compound  space group  system  functional  remark  result
C adatom on Mo(110)  -  -  RPBE//rev-vdW-DF2  the same calculation in rev-vdW-DF2 missed its lab check  formation energy w.r.t. CH4(g) + H2(g) 1.28 eV
AgTe3  Im-3m, cubic  r2SCAN structure  r²SCAN  without dispersion, so weakly bound layers or chains may lie too far apart; the lattice has imaginary phonons at 295 K in one or more functionals  resistivity–mean free path product, constant-λ approximation 12.1 ×10⁻¹⁶ Ω m²
Dy2O3  Ia-3, cubic  As at the Dy position, on the 8a site with 6 O neighbours at a mean 2.28 Å  HSE06  -  maximum stable charge state 2 e; lowest stable net charge -2 e
fluorinated hexagonal wurtzite (P6_3mc) ZnO(10-10) with 11.9 F/nm²  -  top Zn atom (originally bonded to 4 F and 1 O) carrying 1 CH3CN, 1.34 nm² cell  r2SCAN+rVV10  the surface is metastable, as it has a lower form  Bader charge of the Zn atom 1.47 e; total Bader charge of the ligands 0.09 e; outward displacement of the Zn atom 0.21 Å; shortest bond distance from the Zn atom to the surface 1.96 Å; Nb(Zn–surface), remaining 4
HfZrO4  Pc  Ge on Hf's site, polar orthorhombic phase, Hf and Zr in alternate (001) planes, charge -2  r²SCAN  -  net Bader charge of one zirconium atom located 4.0 Å from the centre of the defect 2.66 e
reaction SiN(CH3)2* → N(CH3)2* + Si* on Si-terminated C54-TiSi2(111)  -  -  harmonic transition-state theory on rev-vdW-DF2  this method missed its lab check on barriers; the surface itself rearranges  log10 of the forward rate constant in s⁻¹ at 200 °C 7.4; log10 of the forward rate constant in s⁻¹ at 300 °C 8.2; log10 of the forward rate constant in s⁻¹ at 400 °C 8.8; log10 kb (s⁻¹ per site, unit coverages) at 300 °C 8.2
Ne–Ga pair (neutral atoms, isolated)  -  lowest electronic state found  scalar-relativistic r2SCAN  -  highest occupied molecular orbital energy at a separation of 1.6 Å -2.86 eV; highest occupied molecular orbital energy at a separation of 1.8 Å -2.91 eV; highest occupied molecular orbital energy at a separation of 2 Å -2.97 eV; highest occupied molecular orbital energy at a separation of 2.2 Å -3.02 eV; highest occupied molecular orbital energy at a separation of 2.4 Å -3.07 eV; highest occupied molecular orbital energy at a separation of 2.6 Å -3.11 eV
SrSn  Cmcm, orthorhombic  r2SCAN structure, axes c < a < b  LAK  -  mean Fermi velocity vF 5.09 ×10⁵ m/s
MgO  Fm-3m  In on Mg's site, charge +1, no free-carrier scattering, 1e20 defects/cm³  HSE06 (partly with r2SCAN force constants) + T-matrix and Boltzmann transport  the same calculation in r2SCAN missed its lab check on dopants that give free carriers; the defect's scattering is probably a little low  reduction in lattice thermal conductivity at room temperature 25 %; additional thermal resistivity at room temperature 6.1 m K/kW
polar orthorhombic (Pca21) Hf0.5Zr0.5O2 with Sc on 6.25% of the cation sites and compensating vacancies on 1.56% of the O sites  -  clamped to the polar phase's (111) plane at +2% biaxial strain, in its own lowest orientation, one quasi-random Hf15Zr15Sc2O63 cell  r²SCAN  not checked against measurements  total energy relative to the ferroelectric orthorhombic (Pca2_1) film 0.0 meV per formula unit
clean Ir(111)  -  surface Ir atom (bonded to 9 Ir, and to C of the adsorbate; 0.2 Å above the adsorbate-free surface's top heavy atom) beside intact adsorbed CoCp(CO)2, coverage 0.98 per nm²  r2SCAN ΔSCF on r2SCAN+rVV10 geometries  its lab check passed, but had no case like this; partly dissociated, with a bond stretched by over 18%; at best metastable, as a reacted form is lower  binding energy Eb of the iridium 4f7/2 level with respect to the Fermi energy after calibration to one experimental line 60.87 eV; Ir 4f7/2 binding energy shift relative to the substrate peak 0.06 eV; initial-state contribution to the Ir 4f7/2 core-level shift relative to the substrate peak -0.15 eV; final-state term of ΔEB(Ir 4f7/2) relative to the substrate peak 0.21 eV
S–W pair (neutral atoms, isolated)  -  lowest electronic state found, spin-unrestricted  scalar-relativistic Hartree-Fock  unlike r2SCAN's  number of excess majority-spin electrons at a distance of 0.4 Å 2; number of excess majority-spin electrons at a distance of 0.6 Å 2; number of excess majority-spin electrons at a distance of 0.8 Å 2; number of excess majority-spin electrons at a distance of 0.9 Å 2; number of excess majority-spin electrons at a distance of 1.1 Å 2; number of excess majority-spin electrons at a distance of 1.2 Å 6
amorphous In-Ga-Zn oxide (In:Ga:Zn = 4:1:1)  -  nearest metal to an H on metal at an O vacancy holding one H (charge +1)  HSE06 ΔSCF on r2SCAN geometries  not checked against measurements; a learned potential made the glass; without the cell's charged background, about 0.2 eV higher per unit of positive charge; some sites include a lasting rearrangement of the glass  In 3d core-level shift (CLS) averaged over 8 In sites and referenced to the mean In binding energy in the defect-free film 0.17 eV; lowest In 3d binding energy shift among 8 In sites with respect to the In average in the defect-free film -0.09 eV; XPS binding-energy shift of In 3d from the indium average in the defect-free film (highest value among 8 sites where the probed atom is In) 0.52 eV; mean In 3d binding-energy shift of the 5 sites coordinated by 4 O and 1 H, referenced to the mean for In in the defect-free film 0.16 eV; mean In 3d binding-energy shift of the 3 sites coordinated by 5 O and 1 H, referenced to the mean for In in the defect-free film 0.19 eV
3C-SiC  F-43m, cubic  Sc at the Si position, charge -1  PBEsol (partly with r2SCAN force constants) + T-matrix  not checked against measurements; the defect's scattering is probably a little low; a weak resonance can come from the cell's size; from a small supercell, whose images affect the defect strongly  resonance frequency for phonon scattering 5.7 THz
ZrSi2  Cmcm  Ge on Si's site, the 4c Si site whose nearest neighbor is Si at 2.39 Å  PBEsol + defect scattering theory  not checked against measurements  isotropic average of the dilute-limit defect resistivity per at.% 0.314 μΩ cm per at.%
the reaction SiHCl2* → SiHCl* + Cl* on Si-terminated IrSi(011) (axes b < a < c)  -  -  optB88-vdW//rev-vdW-DF2  not checked against measurements  reaction energy with each species adsorbed separately -0.43 eV
reaction [MnF4(H2O)2]⁻ + F⁻ ⇌ [MnF5(H2O)]²⁻ + H2O in aqueous solution  -  -  ωB97M-V/SMD//B3LYP-D4 with 12 explicit outer waters  this method missed its lab check; the method's mean absolute error on like measurements is 1.8 log units  log10 of the complex formation constant at 25 °C -0.6; standard free energy of reaction (ΔG°_r, 25 °C) 3.7 kJ/mol
a-In–Ga–Zn–O with cation ratio In:Ga:Zn = 1:1:2  -  O atom (bonded to 2 In and 2 Zn; 3.03 Å from the defect) at an O vacancy (charge +2; the missing O was bonded to 1 In, 1 Ga and 2 Zn; nearest metals Zn at 1.8 Å, In at 2.3 Å, Zn at 2.5 Å, Zn at 3.0 Å and Ga at 3.1 Å)  LAK on r2SCAN geometries  such values missed their lab check; a learned potential made the glass; includes a lasting rearrangement of the glass; the sign means little, as η is near 1  ¹⁷O C_Q -2.26 MHz
an O vacancy near the interface of amorphous Al2O3 on amorphous SiO2  -  2.1 Å into the amorphous Al2O3 from interface 2, at a site bonded to 3 Al  r²SCAN  one site in one model; a metastable level in HSE06; the glass itself may hold the carrier; the same calculation in HSE06 missed its lab check  Et − Ev (0/-1), a-Al2O3 4.24 eV; Et − Ev (-1/-2), a-Al2O3 4.34 eV
acetylacetone (enol) adsorbed on Si0.5Ge0.5(100), with OH on each dimer's Si and H on its Ge, on alternate sides of the row  -  coverage 0.82 per nm², intact  ωB97M-V//r2SCAN+rVV10  not checked against measurements; one random arrangement of the alloy; at best metastable, as a reacted form is lower in r2SCAN+rVV10  Ead (negative values indicate attraction to the surface) -0.88 eV
vacancy of B beside a vacancy of N in free-standing monolayer h-BN  -  -  HSE06  the conduction band edge is a weakly bound state; an unsure charge correction; such values missed their lab check  (−/2−) defect level below the bottom of the conduction band -0.67 eV
amorphous Ga2O3 (a-Ga2O3)  -  O atom (bonded to 3 Ga at 1.91 to 1.93 Å), defect-free, quenched sample 4  r2SCAN with semicore states  such values missed their lab check; a learned potential made the glass  ¹⁷O C_Q 3.63 MHz
gamma-Ir2Zn11  -  -  optB88-vdW//rev-vdW-DF2  not checked against measurements  ΔHf(298 K), harmonic approximation -0.183 eV per atom
Ti-doped SnO2 (P42/mnm, 4.17% of Sn sites substituted, 1.1×10²¹ cm⁻³)  -  periodic array of neutral dopants, at the undoped r2SCAN lattice, no spin-orbit coupling  r²SCAN  not checked against measurements  number of free charge carriers in the host bands per impurity atom 0.00